{"formula": "orthorhombic SiCl₃Br", "sg": "Pmn2₁", "xc": "rVV10", "remark": "without LO-TO splitting", "highest-frequency Γ mode without LO–TO splitting [1/cm]": 564}
{"formula": "KRbLaYTe4", "sg": "P2/m", "case": "-0.8% biaxial strain in the (001) plane", "xc": "r²SCAN", "remark": "without LO-TO splitting", "highest-frequency Γ mode without LO–TO splitting [1/cm]": 166}